Computed values

[detailed balance with unit sticking on rev-vdW-DF2] Al(N(CH3)2)Cl2 adsorbed at the (10-11) face of Ni2Al3 with Al termination (remark: this method missed its lab check on binding energies): log10(k_des/s⁻¹) at 200 °C = -11.7, log10(k_des/s⁻¹) at 300 °C = -6.5, log10(k_des/s⁻¹) at 400 °C = -2.9
[r²SCAN+rVV10] a shorted capacitor of wurtzite Zn0.67Mg0.33O (0001) between Ir-ended IrAl(001) electrodes, 8 cation planes thick, ordered alloy with zigzag chains of the rarer cation, CsCl-type IrAl strained to fit the film, abrupt single-domain model (remark: not checked against measurements): bulk ⟨Δz⟩ (mean out-of-plane polar cation–anion offset) = 0.61 Å
[PBEsol on r²SCAN geometries] Ru2Al3 (space group I4/mmm, no. 139), Zr_Ru, element-rich limits at μi = μi(pure element) or where a vacancy formation energy reaches zero, other compounds neglected (remark: not checked against measurements): dissolution energy of Zr from bulk Zr (Ru-rich) = 1.39 eV, dissolution energy of Zr from bulk Zr (Al-rich) = -0.28 eV
[RPBE on r²SCAN geometries] titanium (space group P63/mmc, no. 194), migration of the beryllium interstitial (remark: the same calculation in r2SCAN missed its lab check): E_saddle,max − E_sub = 1.80 eV
[r2SCAN meta-GGA] a-InGaZnO (In:Ga:Zn = 1:4:1), O atom (bonded to 3 Ga; to 3 Ga and 1 Zn without the defect; 2.41 Å from the defect) at interstitial H (charge +1; as a hydroxyl; nearest metals Ga at 2.4 Å, Ga at 2.4 Å, Zn at 2.4 Å, Ga at 2.8 Å and Zn at 3.1 Å) (remark: such values missed their lab check; a learned potential made the glass): ¹⁷O quadrupole coupling constant (C_Q) = 4.02 MHz, quadrupolar asymmetry parameter ηQ = 0.59
[r²SCAN-D4//ωB97X-D3(BJ)] gas-phase ligand exchange Ti(N(CH3)2)2Cl2 + Si2H6 → TiH(N(CH3)2)Cl2 + CH3N(CH3)SiH2SiH3 (remark: not checked against measurements; the saddle lies below the separated products): enthalpy of activation at 298 K (singlet pathway, from separated reactants) = 48.9 kJ mol⁻¹
[harmonic transition-state theory on optB88-vdW//rev-vdW-DF2] H2O* → OH* + H* on Cp-precovered Mo(321) (2.4 Cp/nm²), lateral cell area: 1.67 nm² (remark: the same calculation in rev-vdW-DF2 missed its lab check on clean surfaces' barriers; the layer has a lower arrangement that the search missed): log10 of the forward rate constant in s⁻¹ at 200 °C = 10.5, log10 of the forward rate constant in s⁻¹ at 300 °C = 10.9, log10 of the forward rate constant in s⁻¹ at 400 °C = 11.2
[HISS] wurtzite gallium mononitride, Mg_Ga–Be_Ga complex, total magnetic moment 0 μB for q = 0 and 1 μB for q = -1 (remark: one charge is never the lowest (negative U); the spin is unsure): ΔQ (0/-1) = 5.53 amu^½ Å, max. atomic displacement, 0/-1 = 0.80 Å
[GGA-PBEsol] cobalt diffusion along the Σ11 (113)[1-10] symmetric tilt grain boundary in face-centered cubic copper (remark: the same calculation in r2SCAN missed its lab check): ΔE_seg (reference: most stable solute site in bulk Cu, negative = segregation favored) = 0.02 eV
[optB86b-vdW on r²SCAN geometries] RuTi (space group Pm-3m, no. 221), vacancy-assisted calcium migration, substituting for Ti, as a complex with a vacant Ti site (remark: not checked against measurements; may not be converged with the cell's size): Eb(solute–vacancy), with Eb > 0 for attraction = -0.12 eV
[RPBE on r²SCAN geometries] tungsten monocarbide (space group P-6m2, no. 187), vacancy-assisted titanium migration, substituting for W, as a complex with a vacant W site (remark: the same calculation in r2SCAN missed its lab check; may not be converged with the cell's size): Ea for diffusion at constant cv = 3.37 eV
[ωB97M-V//r²SCAN+rVV10] adsorbate-free GaP(110), etch step CF3I(g) → CF2 (on 1 Ga) + F (on 1 Ga) + I (on 1 P) (CF3I breaking its C-I bond), A = 1.25 nm² per surface cell (remark: not checked against measurements): energy barrier from the adsorbed state = 1.59 eV, ΔETS (relative to the separated reactants) = 1.02 eV, activation energy of the reverse reaction = 1.43 eV, overall barrier (largest rise from any state to a later one) = 1.59 eV
[DD-RSH-CAM] ordered AlSb0.125As0.875 (space group F-43m, no. 216), Pd_Al, ordered alloy, 16e, local environment 3As+1Sb, average bond 2.49 Å: shortest Pd–As separation, defect charge +1 = 2.42 Å, Pd off-site displacement, q = +1 = 0.24 Å, shortest Pd–As separation, defect charge 0 = 2.44 Å, Pd off-site displacement, q = 0 = 0.22 Å, shortest Pd–As separation, defect charge -1 = 2.43 Å, Pd off-site displacement, q = -1 = 0.25 Å
[r²SCAN on r²SCAN+rVV10 geometries] hydroxyl-terminated bixbyite In2O3(111) with 3.4 bridging OH groups per square nanometer, Ti atom (in C9H21O3Ti; bonded to 3 O, and to O of the surface) of the adsorbed product of the step O-H* + Ti(OiPr)4 → O-Ti(OiPr)3* + iPrOH, surface concentration Γ = 0.56 nm⁻² (remark: the product may have lower forms): Q_Bader of Ti (ground state) = 2.19 e, final-state Bader charge of Ti, including the core-hole charge = 1.98 e, adsorbate's uptake of Bader electrons in response to core ionisation (overstates the charge transfer) = 0.49
[r2SCAN meta-GGA] SiO2 on strained Si0.75Ge0.25(110), lattice-matched in-plane to Si, Si dangling bond (backed by three Si, a centre of the Pb family) near the interface, 0.9 Å into the Si0.75Ge0.25 from interface 1, total charge 0, reaction: Si-H + H′2 → Si-H′ + HH′ (remark: one path at one site in one model; the same calculation in HSE06 missed its lab check): forward reaction barrier = 2.61 eV, reverse reaction barrier = 2.59 eV, energy of reaction (final minus initial state) = 0.02 eV
[r²SCAN+rVV10] NiAl(110) with 1.1 Br per nm² on the terrace, etch step *Ni + *Br → NiBr(g) (the Ni is an adatom, and takes Br from the terrace), A = 0.92 nm² per surface cell: r(Ni-Br) at the TS, bond formed = 3.11 Å, interatomic Al-Br distance in the activated complex (bond cleaved by the reaction) = 2.51 Å, Ni-Br interatomic distance at the saddle point, shorter of two bonds the reaction breaks = 2.59 Å, Ni-Br distance at the transition state, a bond that the reaction breaks, longer of two = 3.40 Å, lower bound on the imaginary frequency of the transition state = 19 cm⁻¹
[r²SCAN molecular dynamics] Si3N4 (amorphous, with F and NH, rearranged), one impact of a neutral 25 eV H atom, θi = 0°, b = 1.77 Å from H at +0.7 Å and 1.30 Å from N at 0 Å relative to the top, T_slab = 0 K, depth positive below the host's top atom and negative above (remark: the total energy wasn't well conserved; one trajectory, not a mean; a learned potential made the glass): kinetic energy of the projectile at t = 5.7 fs = 9.16 eV, kinetic energy of the projectile at t = 6.2 fs = 11.36 eV, kinetic energy of the projectile at t = 18 fs = 23.00 eV, kinetic energy of the projectile at t = 31 fs = 21.72 eV, kinetic energy of the projectile at t = 44.4 fs = 20.12 eV, kinetic energy of the projectile at t = 58.4 fs = 17.73 eV
[PBEsol ΔSCF on r²SCAN geometries] baddeleyite (zirconium(IV) oxide), N_O–Mg_Zr complex, charge +3, on the O site with 3 Zr at 2.05 to 2.16 Å, atom: Mg with 6 O at 1.96 to 2.24 Å, part of the defect (remark: such values missed their lab check, which had only other elements; the frozen core may make Mg's shifts 10 to 20% too large): Mg 2p XPS chemical shift vs. Mg on the Zr site (q = -2) = 0.98 eV
[r2SCAN meta-GGA] indium gallium oxide (amorphous, 1 In per 5 Ga), Ga atom (bonded to 5 O; 3.70 Å from the defect) at an O vacancy (charge 0; the missing O was bonded to 1 In and 2 Ga; nearest metals Ga at 1.6 Å, Ga at 2.1 Å, In at 2.2 Å, Ga at 3.0 Å and Ga at 3.3 Å) (remark: such values missed their lab check; a learned potential made the glass): gallium-71 quadrupolar coupling C_Q = -9.7 MHz, quadrupolar asymmetry parameter ηQ = 0.12
[HSE06 on r²SCAN+rVV10 geometries] antipolar Pbca phase of HfO2 with Gd substituted on 12.5% of the cation sites and 3.12% of the O sites vacant for charge compensation, in-plane lattice fixed to the polar phase's (111) plane at +2% biaxial strain, most stable orientation of this phase, one Hf28Gd4O62 special quasirandom structure (remark: not checked against measurements): energy relative to the polar orthorhombic Pca2_1 film = -8.9 meV per formula unit
[r2SCAN meta-GGA] initially bare monoclinic HfO2(-111), then modified (O replaced by 2 F: 10.7 per nm²), recoil ejection of HfF2 from the surface, kick along the outward normal to the group HfF2 as a whole, which has 4 Hf-F bonds to the surface and whose Hf lies 1.63 Å below the highest atom, 1.31 nm² cell at 0 K: mean length of its Hf-F bonds to the surface before the kick = 2.11 Å, mean internal Hf-F bond length of the group before the kick = 1.88 Å, pre-recoil total Bader charge of the fragment = 1.47 e, Bader charge on the kicked Hf atom before the kick = 2.78 e, mean partial charge from Bader analysis on the fluorine attached to it before momentum transfer = -0.74 e
[rev-vdW-DF2] bare rutile TiO2(110), ordered monolayer of the phosphonic acid C12H11O3P (R-PO(OH)2 → RPO3H* + H*, R = biphenyl-4-yl, H* on a surface anion) (remark: not checked against measurements; sensitive to the slab's thickness; a small difference, which magnifies errors; at one density or more, not every molecule is bonded to the surface; at one density or more, protons moved, so the layer isn't quite the equation's product): incremental reaction energy per added molecule (3.49 → 5.23 nm⁻², negative if exothermic) = -1.0 eV
[HSE06 on r²SCAN geometries] indium gallium oxide (amorphous, 2 In per 1 Ga), O atom (bonded to 2 In and 1 Ga; 3.16 Å from the defect) at an O vacancy (charge +2; the missing O was bonded to 1 In and 2 Ga; nearest metals Ga at 2.6 Å, In at 2.7 Å, In at 2.9 Å, Ga at 2.9 Å and Ga at 3.5 Å) (remark: such values missed their lab check; a learned potential made the glass; includes a lasting rearrangement of the glass): ¹⁷O quadrupole coupling constant (C_Q) = 5.88 MHz
[G₀W₀@r²SCAN + r²SCAN relaxation energies] normal spinel magnesium aluminium oxide, W_Mg (remark: spin-orbit coupling matters here, and is left out; less sure for a partly filled d or f shell; an unsure finite-size correction; the host's gap may be too narrow; not converged with the cell's size; not checked against measurements): (4+/3+) thermodynamic transition level above the valence band edge = 2.40 eV
[optB88-vdW on rev-vdW-DF2 geometries] bare Ta(110) surface, ordered monolayer of the phosphonic acid C11H25O3P (R-PO(OH)2 → RPO3H* + ½ H2, R = undecyl), coverage 3.72 molecules nm⁻², 2 per surface cell (remark: this kind of calculation missed its lab check; such changes were mostly too negative; noisy by about 0.05 eV): work function shift ΔΦ on coating = -2.34 eV
[PBEsol on rescaled r²SCAN geometries] one additional He atom incorporated in an amorphous Ta36Si14N50 matrix, in one cell, at the most stable site, with nearby atoms N 2.31, Ta 2.34, N 2.35, N 2.44, N 2.45, Ta 2.73 Å away, without zero-point energy (remark: not checked against measurements; the glass itself settled at a site, which makes this unsure; a most stable site has a host atom moved to another place, and a lower one may have been missed; a learned potential made the glass): lowest solution energy per atom vs. He gas = 0.77 eV
[RPBE on r²SCAN geometries] Be atom dissolved interstitially in amorphous NbN, relaxed from the largest voids, site-averaged (remark: the same calculation in r2SCAN missed its lab check; a learned potential made the glass; the glass settled further at some sites; single hops understate the barrier to diffusion): migration barrier of the lowest-energy single hop, relative to its starting site = 1.20 eV, E_sol at the TS of the minimum-barrier hop (vs. bulk Be) = 1.05 eV
[harmonic transition-state theory on r²SCAN+rVV10//rev-vdW-DF2] the reaction CH3OH* → CH3O* + H* on Ru(0001) precovered with 2.0 CH2CHCHCH2 per nm², 1.02 nm² cell (remark: the same calculation in rev-vdW-DF2 missed its lab check on clean surfaces' barriers; any barrier to entering the layer is left out): log10(reaction probability per collision from the gas) at 300 °C, site blocking by the layer ignored = -1.0
[rev-vdW-DF2] supported Sb3 cluster on low-cristobalite SiO2(101) covered with OSiMe3 at 2.4 groups/nm² and OH at 2.4 groups/nm², lowest total energy among the structures sampled, no cluster-surface reaction (remark: the same calculation in r2SCAN+rVV10 missed its lab check; an atom lies within the surface; may include a change of the surface itself; includes the cost of raising sunken adatoms to the surface): Eb = [n E_adatom/slab − E_cluster/slab − (n − 1) E_slab]/n = 1.79 eV, E_detach (one atom to an isolated adatom) = 2.25 eV
[LDA on r²SCAN+rVV10 geometries] freestanding ZnO thin film with (0001) orientation and 6 cation layers derived from the wurtzite structure (P63mc), cell: 2×2, cell area: 36 Å², adsorbates per cell: 3 × (Cl⁻ on positive face + H⁺ on negative face) (remark: not checked against measurements; unsure, as the film's gap is nearly or fully closed in r2SCAN+rVV10; sensitive to the arrangement of H): vacuum level offset ΔE_vac (positive polar face minus negative polar face) = 5.38 eV
[transition-state theory on r²SCAN+rVV10] clean rutile SnO2(110) surface, ligand transfer O* + COCl2 → O-COCl* + Cl*, which hands Cl to a top Sn atom (originally bonded to 5 O), A = 1.29 nm² per surface cell (remark: not checked against measurements; sensitive to the slab's thickness): log10 k_forward (s⁻¹) from the initial state, 150 °C = 10.2, log10 k_forward (s⁻¹) from the initial state, 250 °C = 10.5, log10 k_forward (s⁻¹) from the initial state, 350 °C = 10.7
[r²SCAN+rVV10] TiC/o-Hf0.5Zr0.5O2/TiC stack in short circuit ((001)-oriented Pca2_1 film, Ti-terminated (111) electrodes), 8 cation planes thick, ordered alloy, rock-salt TiC strained to fit the film, abrupt single-domain model, polarization counted from cubic fluorite, polarized from bottom to top, with one O moved from the film's outermost layer into the electrode at the bottom interface, one per 79 Å², neutral cell, planes counted from the interface that the polarization points away from (remark: not checked against measurements; an electrode reconstructed; the defect may be spread over several sites; the film became distorted at an interface): Fermi-level density of states of cation layer 1 = 0.17 per eV per cation, Fermi-level density of states of cation layer 2 = 0.012 per eV per cation, Fermi-level density of states of cation layer 3 = 0.0014 per eV per cation, Fermi-level density of states of cation layer 4 = 0.00032 per eV per cation, Fermi-level density of states of cation layer 5 = 0.0013 per eV per cation, Fermi-level density of states of cation layer 6 = 0.017 per eV per cation